According to r2SCAN+rVV10//rev-vdW-DF2, the reaction Ru(cyclo[C(C(CH3)2)CHCHC(CH3)CHCH])* → Ru* + cyclo[C(C(CH3)2)CHCHC(CH3)CHCH]* on Ru(10-11) (remark: the same calculation in rev-vdW-DF2 missed its lab check) has an activation barrier from the adsorbed reactant of 1.30 eV.
At the optB88-vdW//rev-vdW-DF2 level, MoCl$_4$* dissociation to MoCl$_3$* + Cl* at the (111) surface of molybdenum (remark: the same calculation in rev-vdW-DF2 missed its lab check; it probably has a faster way to split; the saddle is mainly another motion than the bond's breaking; further bonds break past the saddle) shows an activation barrier from the adsorbed reactant of 0.10 eV and an energy of the transition state relative to the gas-phase reactant of -5.56 eV.